We ran r²SCAN on Ba2Pd4In3Ga in P-4m2 and found that its bulk resistivity times mean free path along the axis where the product is largest is 42.3 ×10⁻¹⁶ Ω m².